## Ag2AsS3 in Imm2
optB88-vdW results
formation energy: -0.23 eV atom⁻¹